beryllium zinc selenide Be₃ZnSe₄ (P4̄3m); r²SCAN+D3(BJ); highest zone-centre vibration of the computed cell 562.2 cm⁻¹; energy of mixing from ZnSe and BeSe in the F-43m structure 24.79 meV/atom
intermetallic Pd₆In₃Hf₂Ga (Cmmm); SevenNet-0 (machine-learned potential); highest zone-centre vibration of the computed cell 167.4 cm⁻¹; energy of mixing from Pd2InHf and Pd2InGa in the P4/mmm structure -6.407 meV/atom
nickel palladium silicide NiPdSi₄ (P4/mmm); LDA; highest zone-centre vibration of the computed cell 404.2 cm⁻¹
intermetallic VAu₅ (P2/m), biaxial ε∥ = -0.75%, (001) plane; SevenNet-l3i5 (machine-learned potential); highest zone-centre vibration of the computed cell 163.4 cm⁻¹; energy relative to the unstrained cell 0.509 meV/atom; mean in-plane stress, positive in tension -0.653 GPa
KTlInTaSe₄ (I222); r²SCAN+D3(BJ); highest zone-centre vibration of the computed cell 277.2 cm⁻¹; energy of mixing from KTl2TaSe4 and KIn2TaSe4 in the I-42m structure -1.988 meV/atom
TeCl (C2/m); LDA; highest zone-centre vibration of the computed cell 275.5 cm⁻¹
AuPd2 (Fm-3m); SevenNet-0 (machine-learned potential); highest zone-centre vibration of the computed cell 163.0 cm⁻¹
SrZnTeO5 (C2/c); HSE06; highest zone-centre vibration of the computed cell 815.5 cm⁻¹
wurtzite BP; HISS; highest zone-centre vibration of the computed cell 868.2 cm⁻¹
Cs3La3TeS5 (Cm); PBEsol; highest zone-centre vibration of the computed cell 233.7 cm⁻¹; energy of mixing from CsLaTe2 and CsLaS2 in the R3m structure 14.67 meV/atom
Ba2La2O2Se2S (C2/m); r2SCAN; highest zone-centre vibration of the computed cell 524.2 cm⁻¹; energy of mixing from Ba2La2O2S3 and Ba2La2O2Se3 in the C2/m structure -14.93 meV/atom
K₂OsO₂Br₃Cl (Fmm2); MACE-MPA-0+D3(BJ) (machine-learned potential); highest zone-centre vibration of the computed cell 900.0 cm⁻¹
calcium zinc germanide CaZn₂Ge₂ (Fmmm); PET-MAD-S 1.6 (machine-learned potential); highest zone-centre vibration of the computed cell 241.2 cm⁻¹
Ga2Al2Te5S (Cm); HSE06+D3(BJ) (remark: doubtful: this method may have relaxed the cell to another structure than the given one); highest zone-centre vibration of the computed cell 345.9 cm⁻¹; energy of mixing from GaAlS3 and GaAlTe3 in the Cmc21 structure 41.78 meV/atom
Sc₂O₂IBr (C2/m); r²SCAN+D3(BJ); highest zone-centre vibration of the computed cell 593.6 cm⁻¹
Pt4Mg3In5 (P-43m); r2SCAN; highest zone-centre vibration of the computed cell 236.3 cm⁻¹
intermetallic Ba₄NiPt (P2/m); SevenNet-0 (machine-learned potential); highest zone-centre vibration of the computed cell 105.3 cm⁻¹; energy of mixing from Ba2Pt and Ba2Ni in the R-3m structure 3.488 meV/atom
Pb₂Sn₂Se₂STe (Cm); HSE06; highest zone-centre vibration of the computed cell 176.1 cm⁻¹; energy of mixing from Pb2Sn2S3Te and Pb2Sn2Se3Te in the Cm structure 3.293 meV/atom
hafnium molybdenum nitride HfMoN₂ (P6̄m2); PET-MAD-S 1.6 (machine-learned potential); highest zone-centre vibration of the computed cell 520.6 cm⁻¹
KRb3Cl4F4 (Amm2); HSE06; highest zone-centre vibration of the computed cell 484.4 cm⁻¹; energy of mixing from RbClF and KClF in the I4/mmm structure 3.476 meV/atom
LaBiV2O8 (I-4m2); r2SCAN; highest zone-centre vibration of the computed cell 887.4 cm⁻¹; energy of mixing from BiVO4 and LaVO4 in the I41/amd structure 5.835 meV/atom
nickel tin germanide NiSnGe (F4̄3m); optPBE-vdW; highest zone-centre vibration of the computed cell 189.1 cm⁻¹; energy of mixing from NiSn2 and NiGe2 in the Fm-3m structure 29.41 meV/atom
Sc₂BiSb₅S₁₂ (P1); PBEsol; highest zone-centre vibration of the computed cell 355.2 cm⁻¹; energy of mixing from ScBi3S6 and ScSb3S6 in the R-3 structure 1.864 meV/atom
indium gallium arsenide InGaAs₂ (Cm); PET-OMat-S (machine-learned potential); highest zone-centre vibration of the computed cell 241.2 cm⁻¹; energy of mixing from InAs and GaAs in the P63mc structure 7.833 meV/atom
TeSeO₄ (Ima2); HSE06; highest zone-centre vibration of the computed cell 861.9 cm⁻¹
magnesium zinc silicide MgZnSi (F4̄3m); PET-OMat-S (machine-learned potential); highest zone-centre vibration of the computed cell 317.3 cm⁻¹; energy of mixing from Mg2Si and Zn2Si in the Fm-3m structure -11.90 meV/atom
Cs₂CuAgPo₂ (P4̄m2); PBEsol; highest zone-centre vibration of the computed cell 112.0 cm⁻¹
Rb3K3Hg3Te2Se (Imm2); r2SCAN; highest zone-centre vibration of the computed cell 112.0 cm⁻¹; energy of mixing from RbKHgTe and RbKHgSe in the F-43m structure -0.905 meV/atom
Ag₂N₂C₂SO (Pm); r²SCAN+D3(BJ); highest zone-centre vibration of the computed cell 2250 cm⁻¹
cobalt manganese nickel boride Co₄Mn₃NiB₄ (Amm2); SevenNet-0 (machine-learned potential); highest zone-centre vibration of the computed cell 542.8 cm⁻¹; energy of mixing from CoNiB and CoMnB in the Fmmm structure 13.67 meV/atom
yttrium gallium telluride YGaTe₃ (Cmc2₁); HSE06+D3(BJ); highest zone-centre vibration of the computed cell 234.8 cm⁻¹
ScGaN2 (P1); PBEsol; highest zone-centre vibration of the computed cell 639.2 cm⁻¹; energy of mixing from GaN and ScN in the F-43m structure 67.19 meV/atom